Simulation summary

Formula & Method & Remark & Highest optical phonon frequency at Γ [cm^-1] \\
\hline
tetragonal calcium titanate perovskite & hybrid DFT (HSE06) & without LO-TO splitting & 863 \\